Within WC, Ca2 Mg1 S3 [P-3m1] is found to have a calculated direct gap Eg,dir of 3.289 eV.